Calculated properties

We ran ωB97M(2)//PBE0-D3(BJ) on the gas-phase reaction Mg(iPr-amd)2 → Mg(iPr-amd) + iPr-amd (iPr-amd: N,N'-diisopropylacetamidinato) (remark: not checked against measurements) and found that its bond dissociation enthalpy at 298 K is 438.6 kJ/mol.
When the gas-phase reaction B(SiMe3)Cl2 → BCl2 + SiMe3 is calculated with CCSD(T)//PBE0-D3(BJ) (remark: not checked against measurements), the bond dissociation enthalpy at 298 K is 372.3 kJ/mol.
We ran ωB97M-V//PBE0-D3(BJ) on the gas-phase reaction MoCp(CO)2(NO) → MoCp(CO)2 + NO (remark: not checked against measurements; unsure, as CCSD(T) disagrees; a ground state's spin is unsure) and found that its bond dissociation enthalpy at 298 K is 302.0 kJ/mol, its Gibbs energy of reaction at 298 K and 1 bar is 251 kJ/mol, its Gibbs energy of reaction at 500 K and 1 bar is 214 kJ/mol and its Gibbs energy of reaction at 700 K and 1 bar is 178 kJ/mol.
We ran ωB97M-V//PBE0-D3(BJ) on the gas-phase reaction Ti(iBu)(OMe)3 → Ti(OMe)3 + iBu and found that its bond dissociation enthalpy at 298 K is 218.0 kJ/mol, its Gibbs energy of reaction at 298 K and 1 bar is 150 kJ/mol, its Gibbs energy of reaction at 500 K and 1 bar is 101 kJ/mol and its Gibbs energy of reaction at 700 K and 1 bar is 53 kJ/mol.